Mg5CdSe6 [No. 12]
functional: MACE-MPA-0 (machine-learned potential)
remark: doubtful: a label or description may not fit the structure that was computed
ΔH_mix relative to CdSe (P3121) and MgSe (P3121): 17.49 meV per atom